{"formula": "monoclinic HfO2", "sg": "P21/c", "case": "Ca on Hf's site next to Si on Hf's site, charge -1, spin 1/2, about C1 symmetry, nucleus: Hf with 7 O at 1.99 to 2.27 Å, 2.24 Å from the atom with the most spin", "xc": "r2SCAN on HSE06 geometries", "remark": "this charge is never the stable one; the isotropic part lacks core polarization", "isotropic ¹⁷⁷Hf hyperfine coupling a [MHz]": -18.3, "axial ¹⁷⁷Hf hyperfine coupling b (A∥ = a + 2b) [MHz]": -0.72}